Computed values

Within RPBE//r2SCAN+rVV10, the reaction O-GeH3* + NH3 → O-GeH2(NH2)* + H2 (co-reactant's ligand exchange; following O-H* + Ge2H6 → O-GeH3* + GeH4; the grafted Ge is bonded to one O of the surface; GeH3 = germyl) on (101) face of α-cristobalite (SiO2) bearing 4.9 single silanols (≡Si–OH) per square nanometre (periodic cell with a 1.63 nm² cross section) (remark: not checked against measurements) is found to have a reactant adsorption energy (negative if bound) of -0.35 eV, an E_rxn (non-interacting reactants to non-interacting products) of -0.09 eV, an E(adsorbed products before desorption) − E(separated reactants) of -0.09 eV and an energy required to desorb the gaseous product of 0.01 eV.